extra Sr atom in porous organosilicate glass (SiCOH) with two methyl groups to three Si, charge q = +2, average of all cells; r²SCAN (remark: the glass is a bond-switching model); Bader net charge q_B of Sr at the top of the migration barrier 1.75 e; N↑ − N↓ at the saddle point of migration 0.0 Bohr magnetons; shortest interatomic distance to Sr at the migration transition state 2.43 Å; host strain energy at the saddle point of the hop 1.37 eV
monoclinic ZrO2 [P21/c], Ga on Zr's site next to Sr on Zr's site, charge -3, atom: Sr with 7 O at 2.30 to 2.54 Å, part of the defect; r²SCAN; Sr Bader charge q (ground state) 1.59 e